First-principles data

1. BaCaCu2Si2 (space group P-3m1), neutral V_Ca, 24-atom cell, chemical potentials of the pure elements: HSE06 (remark: doubtful: it includes the strain energy of another functional's geometry) defect formation energy 4.1 eV